First-principles data

With DFT-r2SCAN, we obtain for LuAP (LuAlO₃) (No. 140) an electron eff. mass (ab plane) of 0.59 m_0 and an effective electron mass in the c direction of 1.1 m_0.
Calculations on Tl2Co3F8 (C2/m) with r2SCAN+U+rVV10 yield an effective mass of electrons at an angle of 3° to the crystallographic c axis of 0.83 m_0, an electron effective mass along the b axis of 1.0 m_0 and an electron effective mass at 3° from the normal to the bc plane of 4.8 m_0.
Calculations on C₉H₉N₃O₅ (No. 2) with r2SCAN+rVV10 yield an electron effective mass along [100] of 1.4 m_0 and an effective mass of electrons at an angle of 10° to the crystallographic c axis of 18 m_0.
Calculations on ordered Cd₀.₅Zn₀.₅Te (No. 8) with r2SCAN+rVV10 yield an electron effective mass at 12° from the normal to the bc plane of 0.10 m_0, an electron effective mass along the b axis of 0.12 m_0 and an effective mass of electrons at an angle of 12° to the crystallographic c axis of 0.13 m_0.
With DFT-r2SCAN, we obtain for SrRh₂(P₂O₇)₂ (No. 2) an electron effective mass along a direction 3° from [1−1−1] of 0.68 m_0, an electron effective mass along a direction 12° from [01−1] of 2.3 m_0 and an electron effective mass at 25° from the normal to the bc plane of 14 m_0.
With r2SCAN+U, we obtain for CaMnO(BO3) (Pnma) an effective electron mass in the c direction of 2.4 m_0, an electron effective mass along the b axis of 2.5 m_0 and an electron effective mass along [100] of 4.8 m_0.
Calculations on AgCuF₃ (No. 15) with DFT-r2SCAN yield an electron effective mass perpendicular to the bc plane of 2.4 m_0, an electron effective mass along the b axis of 11 m_0 and an effective electron mass in the c direction of 12 m_0.
Calculations on chalconatronite (Na₂Cu(CO₃)₂·3H₂O) with r2SCAN+rVV10 yield an electron effective mass along the b axis of 11 m_0 and an effective mass of electrons at an angle of 5° to the crystallographic a axis of 20 m_0.
With r2SCAN+rVV10, we obtain for C₁₀H₄N₄S₄ (No. 14) an electron effective mass along a direction 21° from [101] of 2.9 m_0, an electron effective mass along the b axis of 5.9 m_0 and an effective mass of electrons at an angle of 29° to the crystallographic a axis of 11 m_0.
With r2SCAN+rVV10, we obtain for C₉H₃BCl₄F₂N₂ (No. 2) an electron effective mass along a direction 19° from [10−1] of 2.8 m_0, an electron effective mass at 16° from the normal to the bc plane of 11 m_0 and an electron effective mass at 11° from the b axis of 20 m_0.
Calculations on K2BrClF8 (Immm) with DFT-r2SCAN yield an electron effective mass along the b axis of 4.8 m_0, an effective electron mass in the c direction of 5.3 m_0 and an electron effective mass along [100] of 8.6 m_0.
Calculations on C₁₂H₁₀BrN₃O₂S (No. 2) with r2SCAN+rVV10 yield an electron effective mass along a direction 26° from [1−1−1] of 1.8 m_0, an electron effective mass along a direction 10° from [111] of 5.8 m_0 and an electron effective mass at 21° from the b axis of 24 m_0.
Calculations on yttrium disilicate (Y₂Si₂O₇) (No. 62) with DFT-r2SCAN yield an electron effective mass along the b axis of 0.46 m_0, an effective electron mass in the c direction of 0.51 m_0 and an electron effective mass along [100] of 0.51 m_0.
Calculations on U₂H₂I₃Br (No. 156) with r2SCAN+rVV10 yield an electron eff. mass (ab plane) of 0.82 m_0 and an effective electron mass in the c direction of 8.5 m_0.
Calculations on C₁₀H₃₂CoN₆O₁₆S₂ (No. 2) with r2SCAN+U+rVV10 yield an effective mass of electrons (20° from the normal to the a–c plane) of 3.1 m_0 and an effective mass of electrons at an angle of 19° to the crystallographic a axis of 21 m_0.
With r2SCAN+rVV10, we obtain for Ca₇SeCl₁₂ (No. 148) an electron eff. mass (ab plane) of 0.95 m_0 and an effective electron mass in the c direction of 1.1 m_0.